Computed values

compound	symmetry	system	method	result	measured
Ge2O6PbSr	P4/mmm	-	SevenNet-0 (machine-learned potential)	lowest optical phonon at the zone centre (negative if imaginary) -54.46 cm⁻¹	-
B2 AlSc	Pm-3m	biaxial ε∥ = -2.4%, (001) plane	PET-OMAD-S (machine-learned potential)	lowest optical phonon at the zone centre (negative if imaginary) 294.1 cm⁻¹	-
AlIn2GaAs2Bi2	Pmm2	-	PET-MAD-S 1.6 (machine-learned potential)	lowest optical phonon at the zone centre (negative if imaginary) 36.17 cm⁻¹	-
H6LiNaSi	F-43m	-	PBEsol+D3(BJ)	lowest optical phonon at the zone centre (negative if imaginary) -197.8 cm⁻¹	-
WS2	-	sheet, -2% biaxial strain in its plane	SevenNet-0 (machine-learned potential)	lowest optical phonon at the zone centre (negative if imaginary) 216.1 cm⁻¹	-
MoNbS4	P-6m2	-	rev-vdW-DF2	lowest optical phonon at the zone centre (negative if imaginary) 30.40 cm⁻¹	-
In4P3Sb	P-43m	-	GFN1-xTB (tight binding)	lowest optical phonon at the zone centre (negative if imaginary) 22.83 cm⁻¹	-
SrBaH4	P4/mmm	-	AM05	lowest optical phonon at the zone centre (negative if imaginary) 92.43 cm⁻¹	-
CdHgS2	P3m1	-1% uniaxial deformation along [0001]	Stillinger-Weber (force field)	lowest optical phonon at the zone centre (negative if imaginary) 74.67 cm⁻¹	-
Al2InN3	P3m1	using the GaAl2N3 cell parameters	DFT (r2SCAN)	lowest optical phonon at the zone centre (negative if imaginary) 93.42 cm⁻¹; mean electronic relative permittivity 4.878	-
Ge5Si4Sn	I-4m2	-	SevenNet-0 (machine-learned potential)	lowest optical phonon at the zone centre (negative if imaginary) 46.65 cm⁻¹	-
K3PCl6	Fm-3m	-	DFT (PBEsol)	lowest optical phonon at the zone centre (negative if imaginary) -64.90 cm⁻¹	-
chalcopyrite AgGaS2	-	Cc input geometry	DFT (PBE)	lowest optical phonon at the zone centre (negative if imaginary) 35.00 cm⁻¹	-
Al2N3Sc	P63mc	sheared by +1.12% between the [1-100] and [11-20] axes	DFT (PBEsol)	lowest optical phonon at the zone centre (negative if imaginary) 75.37 cm⁻¹; mean electronic relative permittivity 5.550; long-wavelength refractive index (mean over directions) 2.356	-
rutile F2Mg	P42/mnm	-	DFT-LDA	lowest optical phonon at the zone centre (negative if imaginary) 74.59 cm⁻¹; mean electronic relative permittivity 2.054; long-wavelength refractive index (mean over directions) 1.433; birefringence (extraordinary less ordinary index) 0.014	electronic permittivity 1.9 (rutile), refractive index 1.38 (at 500 nm), size of the birefringence 0.012 (single crystal, at 589.3 nm)
AsBaLi	P-6m2	-	DFT (PBEsol)	lowest optical phonon at the zone centre (negative if imaginary) 78.25 cm⁻¹	-
AlCl3	-	2D sheet, under an in-plane biaxial strain of -2%	PET-MAD-S 1.6+D3(BJ) (machine-learned potential)	lowest optical phonon at the zone centre (negative if imaginary) 121.0 cm⁻¹	-
AlInPSb	P3m1	using the InAlAsSb cell parameters	MACE-MPA-0 (machine-learned potential)	lowest optical phonon at the zone centre (negative if imaginary) 56.49 cm⁻¹	-
FeCo3	Pm-3m	-	EAM (force field)	lowest optical phonon at the zone centre (negative if imaginary) 201.6 cm⁻¹	-
PdCu5Sn2	Pm	-	SevenNet-0 (machine-learned potential)	lowest optical phonon at the zone centre (negative if imaginary) 71.12 cm⁻¹	-
Si7Sn	Pm	-	DFT (PBE)	lowest optical phonon at the zone centre (negative if imaginary) 40.77 cm⁻¹	-
BiNaO3	R3c	using the NaNbO3 cell parameters	MACE-MPA-0 (machine-learned potential)	lowest optical phonon at the zone centre (negative if imaginary) 142.6 cm⁻¹	-
Zn2SSe	P-4m2	-	DFT (PBE)	lowest optical phonon at the zone centre (negative if imaginary) 79.28 cm⁻¹; mean electronic relative permittivity 6.604; long-wavelength refractive index (mean over directions) 2.570	-
AlO3Sc	R3c	biaxial ε∥ = -1.5%, (0001) plane	DFT (PBEsol)	lowest optical phonon at the zone centre (negative if imaginary) 242.8 cm⁻¹; mean electronic relative permittivity 4.208; long-wavelength refractive index (mean over directions) 2.051; birefringence (extraordinary less ordinary index) -0.053	-